Task: estimate the PBEsol result for SiSn (space group Imm2, orthorhombic) ((001) plane strained biaxially by -1.2%).
Answer: longest Sn bond length in the first coordination shell 2.753 Å and out-of-plane strain normal to (001) 1.028 %

Task: estimate the PBEsol result for MAX-phase Ti<sub>2</sub>CGe (remark: doubtful).
Answer: electronic density of states at the Fermi level N(E<sub>F</sub>) 0.390 states/eV per atom

Q: What does r²SCAN give for KSnP (space group P6<sub>3</sub>mc, hexagonal) (keeping the KSnAs lattice)?
A: The elastic stiffness constant C<sub>33</sub> is 36.48 GPa, the elastic stiffness constant C<sub>44</sub> is 14.94 GPa, the Voigt-Reuss-Hill Poisson ratio ν<sub>VRH</sub> is 0.195, the polycrystalline longitudinal sound velocity is 3.733 km s⁻¹, the shear sound speed (polycrystalline) is 2.297 km s⁻¹ and the Debye temperature from elastic constants is 238.5 K.

Task: estimate the PET-MAD-S 1.6 (machine-learned potential) result for CuAlAs<sub>2</sub>P<sub>2</sub> (space group C2, monoclinic) ((001) plane strained biaxially by -1%).
Answer: E<sub>strained</sub> − E<sub>unstrained</sub> 1.838 meV per atom and ⟨σ<sub>∥</sub>⟩ (tension positive) -1.555 GPa

Task: estimate the r²SCAN result for Bi<sub>2</sub>Ti<sub>2</sub>Cr<sub>2</sub>O<sub>11</sub> (space group C2/m, monoclinic).
Answer: max. atomic spin moment m<sub>s</sub> 2.140 μB

Q: What does PBE give for ScGaN<sub>2</sub> (space group R-3m, rhombohedral) (ε<sub>biax</sub> = +1% in the (0001) plane, all other strains zero)?
A: The lowest zone-center optical phonon frequency (negative if imaginary) is 117.3 1/cm and the average ε<sub>∞</sub> is 9.223.

Task: estimate the GLLB-SC result for Cs<sub>2</sub>TeSe<sub>2</sub> (space group Cmc2<sub>1</sub>, orthorhombic) (ε_[010] = +0.8%, uniaxial).
Answer: average electron effective mass 0.51 m_0

Task: estimate the HSE06@PBE result for a nanosheet of BiSb<sub>3</sub>Se<sub>6</sub> (strained +0.75% along both in-plane axes).
Answer: calculated band gap 1.0 eV

Task: estimate the Stillinger-Weber (force field) result for HgZnSTe (space group R3m, rhombohedral) (pressure: 8 GPa).
Answer: lowest zone-center optical phonon frequency (negative if imaginary) 60.19 1/cm

Q: What does MACE-MPA-0 (machine-learned potential) give for Pr3InO (space group Pm-3m)?
A: The bulk modulus is 80 GPa.

Q: What does revTPSS give for YCrO3 (space group Pnma) (-1% biaxial strain in the (100) plane) (remark: not the ground state)?
A: The net magnetic moment μ is 0.6 μ_B/atom.

Q: What does LDA give for Ta<sub>3</sub>V<sub>3</sub>C<sub>2</sub>N (space group P3, trigonal)?
A: The density of states N(E) averaged over approximately E<sub>F</sub> ± 0.2 eV is 0.445 states/eV per atom.